Computed values

When gaseous Mn(EtCp) (name: (ethylcyclopentadienyl)manganese) is calculated with ωB97M-V//ωB97X-D3(BJ), the manganese 4s content of the orbital vacated by vertical electron removal is 87 %, the weight of the vertical-ionisation hole orbital outside the span of the occupied free-atom shells is 8 % and the hole-orbital RMS radius (vertical ionisation) is 1.8 Å.